tetragonal ZrScN2 (P4/mmm, No. 123) by optB88-vdW => frequency of the lowest Γ-point optical mode (negative values denote imaginary frequencies) 240.2 cm⁻¹
zircon-type HfSiO4, +3% biaxial strain in the (001) plane by DFT-PBEsol => frequency of the lowest Γ-point optical mode (negative values denote imaginary frequencies) 154.1 cm⁻¹, mean electronic dielectric constant ε∞ 3.963, orientationally averaged refractive index in the long-wavelength limit 1.991, birefringence Δn (ne − no) 0.079 [experiment: unstrained HfSiO4 (phase not stated): electronic permittivity 3.8]
orthorhombic PdPtCuHf (Pmmm, No. 47) by SevenNet-l3i5 (machine-learned potential) => frequency of the lowest Γ-point optical mode (negative values denote imaginary frequencies) 81.20 cm⁻¹
orthorhombic AuSr2 (Pnnm, No. 58) by DFT-r2SCAN => frequency of the lowest Γ-point optical mode (negative values denote imaginary frequencies) 36.82 cm⁻¹
rhombohedral Ga5PAs3Sb (R3m, No. 160) by PET-OMat-S (machine-learned potential) => frequency of the lowest Γ-point optical mode (negative values denote imaginary frequencies) 38.87 cm⁻¹, Tr(κL)/3 at 300 K 14.58 W/mK, 300 K lattice thermal conductivity (LTC) transverse to the c axis 17.04 W/mK, lattice contribution to the c-axis thermal conductivity at 300 K 9.667 W/mK, direction-averaged lattice contribution to the thermal conductivity at 300 K with every element isotopically pure 14.81 W/mK
tetragonal TiZrSi (I4/mmm, No. 139) by DFT-PBEsol => frequency of the lowest Γ-point optical mode (negative values denote imaginary frequencies) 139.5 cm⁻¹, ρab (phonon-limited, 300 K) 30.59 uOhm cm, phonon resistivity ρph parallel to c at T = 300 K 31.60 uOhm cm, total EPC strength λ 0.432, electron mean free path λ (300 K) 4.025 nm
hexagonal Al2Zr (P6/mmm, No. 191) by DFT-r2SCAN => frequency of the lowest Γ-point optical mode (negative values denote imaginary frequencies) 153.7 cm⁻¹
hexagonal Hf2CSb (P63/mmc, No. 194) by HISS => frequency of the lowest Γ-point optical mode (negative values denote imaginary frequencies) 62.27 cm⁻¹